First-principles data

polar orthorhombic ZrO$_2$, phosphorus substitutional on oxygen (PO), 4a site, nearest neighbours 3 Zr + 1 O, d$_{avg}$ = 2.23 Å
functional: DD-RSH-CAM
distance from the P atom to its nearest neighbour, Zr (charge -1): 2.39 Å
displacement of the P atom from the lattice site (charge -1): 0.64 Å